Calculated properties

Calculations on hexagonal yttrium trihydride (P-3c1, No. 165) with r²SCAN yield a r2SCAN gap without the coupling of 0.07 eV. As measured, it has an optical gap of 2.63 eV (hexagonal).